r2SCAN meta-GGA gives an interstitial Cu atom in Mo2Nb2O11 in P-1 (remark: may include the filling of a band) a Cu–host binding energy for a single guest atom of -1.02 eV. r2SCAN meta-GGA predicts that GaGe3IrRu3 in R3 has a volume of 14 Å^3/atom. r2SCAN meta-GGA gives As3Ge5Pt8Se8 in P1 a formation energy of -0.5 eV atom⁻¹. r2SCAN meta-GGA predicts that Mo4O16PbSn3 in Pm has a net magnetic moment μ of 0.0 μ_B/atom. r²SCAN+U predicts that CsLiNi6O12Sb2 in C2/m (remark: the magnetic order is undecided) has a largest atom-resolved magnetic moment of 1.67 μ_B, a saturation magnetic polarisation J_s of 0.16 T and an energetic preference for ferromagnetism over the lowest-lying alternative ordering of -36 meV per magnetic atom. r²SCAN+U gives Co4CsCu3Mn2O12 in C2/m a ρ of 5.35 g cm⁻³ and an energy relative to competing phases of 9 meV/atom. r²SCAN+rVV10 gives LaC9 in P-62m a ρ of 3.65 g cm⁻³, an energy relative to competing phases of 33 meV/atom, a cohesive energy per atom of 7.45 eV atom⁻¹ and a density of states at the Fermi level of 0.17 per eV per atom. r²SCAN+rVV10 gives Ba2F2S in P-3m1 a G of 25 GPa and an elastic modulus (E) of 65 GPa. r²SCAN+rVV10 predicts that Ga2S3 in P21 has a STH binding energy of 0.19 eV and a depth of the in-gap state of the self-trapped hole of 0.58 eV. r2SCAN meta-GGA gives Fe4Sb3Sn in Amm2 (remark: the magnetic order is undecided) a largest atom-resolved magnetic moment of 2.91 μ_B, a saturation magnetic polarisation J_s of 0.75 T, a magnitude of the spin polarization at the Fermi level of 13 % and an energetic preference for ferromagnetism over the lowest-lying alternative ordering of 1 meV per magnetic atom. G0W0 from r²SCAN gives ErKS2 in R-3m (start: r²SCAN) (remark: 4f levels left out) a G0W0-corrected r2SCAN minimum direct band gap of 5.02 eV and an offset of the smallest direct gap above the band gap in G0W0 starting from r2SCAN of 0.86 eV. r²SCAN+rVV10 predicts that CdIn2SnP4 in I-42m has a ρ of 4.79 g cm⁻³, an energy relative to competing phases of 1 meV/atom and a cohesive energy per atom of 3.29 eV atom⁻¹. r²SCAN+rVV10 gives Ba3Pu2O7 in Cmc21 a formation energy of -3.3 eV atom⁻¹. the study of a defect (r²SCAN+rVV10, against HSE06's band edges, with one trapped carrier's self-interaction removed) predicts that a Te-for-I substitution in I6In2Th in P21/c has an E_f(defect) at E_F = (E_V + E_C)/2 for the most favorable chemical potentials of 0.57 eV. r²SCAN+rVV10 gives the (101) surface of SnTe3 in C2/m a surface energy γ of 0.3 J m-2. r2SCAN meta-GGA gives Al5C20N4PSi18 in Pm a net magnetic moment μ of 0.0 μ_B/atom. r2SCAN meta-GGA gives the (01-12) surface of Sc3CSe2 in P-3m1 (remark: on (01−12), N next to Sc, H to C and Sc) an E_a(NH3* dissociation, r2SCAN) of 0.64 eV and a DFT-r2SCAN transition-state energy for bond cleavage in NH3 of -0.34 eV. r²SCAN+rVV10 gives the (102) surface plane of LiMgSb in P42/mmc an ionization potential of 4.0 eV. r2SCAN meta-GGA gives CoIr2 in P-6m2 a ρ of 18.39 g cm⁻³, an energy relative to competing phases of 37 meV/atom, a cohesive energy per atom of 6.29 eV atom⁻¹ and a density of states at the Fermi level of 0.85 per eV per atom. r2SCAN meta-GGA predicts that As6KTe2Th3Y4 in P63/mmc has a volume of 28 Å^3/atom. HSE06 with spin-orbit coupling gives GeMgO3 in Pnma a HSE06 direct–fundamental gap difference including SOC of 0.00 eV and a spin–orbit lowering of the HSE06 gap E_g of 0.00 eV. HSE06 hybrid DFT predicts that LaN2Sb in Cc has a calculated energy band gap of 1.7 eV. r2SCAN meta-GGA predicts that As24Ga16Si3Zn5 in P2 has a volume of 22 Å^3/atom. r2SCAN meta-GGA predicts that B3MgN in Immm has a calculated energy band gap of 0.6 eV.